{"formula": "4H-SiC", "sg": "P63mc", "case": "N on C's site next to interstitial N, on the quasi-cubic site of C, net spin 1 μB at charge +1 and 0 μB at charge 0, in a metastable form at charge 0", "xc": "r²SCAN", "remark": "it has rearranged away from the named sites; such values missed their lab check", "luminescence band width at 0 K for capture of an electron by the defect with charge +1 [eV]": 0.33}
{"formula": "diamond cubic Si", "sg": "Fd-3m, #227", "case": "Oᵢ–Te_Si, total spin moment of 0 μB in the +2 charge state and 1 μB in the +1 charge state", "xc": "DD-r2SCAN", "remark": "such values missed their lab check", "luminescence band width at 0 K for capture of an electron by the defect with charge +2 [eV]": 0.07, "spectral width of the emission at T = 0 K (h⁺ capture, initial q = +1) [eV]": 0.08}